DFT results

| Formula | Space group | Method | Mean distance from the As site to its 6 nearest neighbours [Å] |
|---|---|---|---|
| As2Sb2SeTe5 | Cm | PBEsol | 2.922 |